SOGGA11 run on chalcopyrite AgGaS2, Mn substitutional on Ag (Mn_{Ag}), site fraction 1/8 (remark: doubtful: the moment doesn't fit the electron count, so bands are partly filled on this k-mesh) finished: cell spin magnetic moment = 4.248 μ_B, largest local spin magnetic moment μ_spin = 3.901 μ_B
r²SCAN run on ZnS [P3m1], Hf substitutional on Zn (Hf_{Zn}) (site 2 of 8), site fraction 1/24 (remark: doubtful: the moment doesn't fit the electron count, so bands are partly filled on this k-mesh) finished: cell spin magnetic moment = 1.875 μ_B, largest local spin magnetic moment μ_spin = 0.799 μ_B
PBEsol run on MgLa2GeO6 [R-3], Sb substituting for Ge, 1 in 7 finished: cell spin magnetic moment = 1 μ_B, largest local spin magnetic moment μ_spin = 0.203 μ_B
BLYP run on Sn3Si4Ge7 [R3], neutral Ge vacancy (V_{Ge}) (site 2 of 3), simulation box of 28 atoms (remark: doubtful: a label or description may not fit the structure that was computed) finished: cell spin magnetic moment = 0.475 μ_B, largest local spin magnetic moment μ_spin = 0.093 μ_B
HSE06 run on xifengite (Fe5Si3), In substitutional on Fe (In_{Fe}) (15-fold site), site fraction 1/20 (remark: doubtful) finished: cell spin magnetic moment = 40.74 μ_B
LDA run on ordered RbCd0.5Zn0.5F3 [Fm-3m], In substitutional on Cd (In_{Cd}), site fraction 1/4 (remark: doubtful) finished: cell spin magnetic moment = 0.381 μ_B, largest local spin magnetic moment μ_spin = 0.142 μ_B
SCAN run on K3CrO8 [I-42m], neutral K vacancy (V_{K}) (8-fold site), simulation box of 24 atoms (remark: doubtful: the moment doesn't fit the electron count, so bands are partly filled on this k-mesh) finished: cell spin magnetic moment = 2.809 μ_B, largest local spin magnetic moment μ_spin = 1.229 μ_B
HSE06 run on Ga5Al2As6Sb [R3m], neutral Sb self-interstitial (Sb_{i}), simulation box of 42 atoms (remark: doubtful) finished: cell spin magnetic moment = 0.000 μ_B, largest local spin magnetic moment μ_spin = 0.000 μ_B
HSE06 run on CoSi31 [R3], close pair finished: cell spin magnetic moment = 4 μ_B, largest local spin magnetic moment μ_spin = 1.726 μ_B
WC run on ordered Mg0.5Cd0.25Hg0.25Te [P3m1], Bi substitutional on Hg (Bi_{Hg}), site fraction 1/4 (remark: doubtful: the moment doesn't fit the electron count, so bands are partly filled on this k-mesh) finished: cell spin magnetic moment = 0.667 μ_B, largest local spin magnetic moment μ_spin = 0.354 μ_B
r²SCAN run on HfMoO4 [I4_1/amd], neutral Xe interstitial defect (Xe_{i}), simulation box of 24 atoms (remark: doubtful) finished: cell spin magnetic moment = 4 μ_B, largest local spin magnetic moment μ_spin = 1.132 μ_B
vdW-DF-cx run on thortveitite-type In2Ge2O7 [C2/m], Cr substituting for Ge, 1 in 8 finished: cell spin magnetic moment = 1.998 μ_B, largest local spin magnetic moment μ_spin = 1.707 μ_B
r²SCAN run on MgB4 [Pnma], Ru substitutional on Mg (Ru_{Mg}), site fraction 1/8 (remark: doubtful: the moment doesn't fit the electron count, so bands are partly filled on this k-mesh) finished: cell spin magnetic moment = 0.889 μ_B, largest local spin magnetic moment μ_spin = 0.619 μ_B
PBEsol run on Ca3SbBr3 [Pm-3m], Sn substitutional on Sb (Sn_{Sb}), site fraction 1/4 (remark: doubtful: the moment doesn't fit the electron count, so bands are partly filled on this k-mesh) finished: cell spin magnetic moment = 0.778 μ_B, largest local spin magnetic moment μ_spin = 0.232 μ_B
PBEsol run on 3C-SiC [F-43m], Mg substitutional on Si (Mg_{Si}), site fraction 1/27 finished: cell spin magnetic moment = 2 μ_B, largest local spin magnetic moment μ_spin = 0.184 μ_B
r2SCAN+rVV10 run on RbNbOBr4 [C2], Sr substitutional on Rb (Sr_{Rb}), site fraction 1/4 finished: cell spin magnetic moment = 1 μ_B, largest local spin magnetic moment μ_spin = 0.231 μ_B
GAM run on SrCu2O2 [I4_1/amd], Fe substitutional on Cu (Fe_{Cu}), site fraction 1/12 finished: cell spin magnetic moment = 3 μ_B, largest local spin magnetic moment μ_spin = 2.988 μ_B
r2SCAN+rVV10 run on Cu3V2O8 [P2_1/c], F substitutional on O (F_{O}) (site 1 of 4), site fraction 1/16 (remark: not the ground state) finished: cell spin magnetic moment = 5 μ_B, largest local spin magnetic moment μ_spin = 0.655 μ_B
PBEsol run on ordered Ga0.625Al0.375N [R3m], Eu substitutional on Al (Eu_{Al}) (site 2 of 3), with 11.1% europium finished: cell spin magnetic moment = 6 μ_B, largest local spin magnetic moment μ_spin = 6.057 μ_B
HLE17 run on portlandite CaH2O2, neutral Ca vacancy (V_{Ca}), simulation box of 45 atoms finished: cell spin magnetic moment = 2 μ_B, largest local spin magnetic moment μ_spin = 0.232 μ_B
r2SCAN0 run on Ga3Al3N5P [Pm], neutral Ga vacancy (V_{Ga}) (site 2 of 3), simulation box of 24 atoms finished: cell spin magnetic moment = 1 μ_B, largest local spin magnetic moment μ_spin = 0.589 μ_B
LDA run on ordered Mg0.125Cd0.125Zn0.75S [P-42m], neutral Zn vacancy (V_{Zn}) (site 1 of 3), simulation box of 32 atoms (remark: doubtful: the moment doesn't fit the electron count, so bands are partly filled on this k-mesh) finished: cell spin magnetic moment = 0.590 μ_B, largest local spin magnetic moment μ_spin = 0.081 μ_B
r²SCAN run on Ba3Sn2O7 [I4/mmm], Bi substituting for Sn, 1 in 4 (remark: doubtful) finished: cell spin magnetic moment = 0.375 μ_B, largest local spin magnetic moment μ_spin = 0.075 μ_B
PBEsol run on RhBr3, Te substitutional on Br (Te_{Br}) in a sheet, site fraction 1/24 finished: cell spin magnetic moment = 1 μ_B, largest local spin magnetic moment μ_spin = 0.339 μ_B
PBEsol run on HfGeN2O [Cm], C substitutional on N (C_{N}) (next to 2 Ge and 1 Hf), site fraction 1/14 (remark: doubtful: it relaxed to a cell whose proportions differ from the given one's by over 8%) finished: cell spin magnetic moment = 1 μ_B, largest local spin magnetic moment μ_spin = 0.508 μ_B
r²SCAN run on AgF2H [R-3m], neutral H vacancy (V_{H}), simulation box of 32 atoms finished: cell spin magnetic moment = 0.999 μ_B, largest local spin magnetic moment μ_spin = 0.119 μ_B
r2SCAN+rVV10 run on ordered Mg0.5Zn0.5S0.625Se0.375 [P3m1], As substitutional on Se (As_{Se}) (site 3 of 3), site fraction 1/9 finished: cell spin magnetic moment = 1 μ_B, largest local spin magnetic moment μ_spin = 0.398 μ_B
r²SCAN run on SrNi2F6 [P-31m], Cu substitutional on Ni (Cu_{Ni}), site fraction 1/6 finished: cell spin magnetic moment = 11 μ_B, largest local spin magnetic moment μ_spin = 1.756 μ_B
r2SCAN+rVV10 run on YFeGe2 [R-3m], neutral Y vacancy, 32-atom cell (remark: not the ground state; doubtful) finished: cell spin magnetic moment = 17.88 μ_B
PBEsol run on orthorhombic YAlO3, Zn substitutional on Al (Zn_{Al}), site fraction 1/8 finished: cell spin magnetic moment = 1 μ_B, largest local spin magnetic moment μ_spin = 0.139 μ_B
r²SCAN run on Mg2ZnO3 [P42/mmc], In substituting for Zn, 1 in 4 (remark: doubtful) finished: cell spin magnetic moment = 0.155 μ_B, largest local spin magnetic moment μ_spin = 0.011 μ_B
r2SCAN+rVV10 run on MgVO3 [Cmcm], Bi substitutional on Mg (Bi_{Mg}), site fraction 1/6 finished: cell spin magnetic moment = 7 μ_B, largest local spin magnetic moment μ_spin = 0.814 μ_B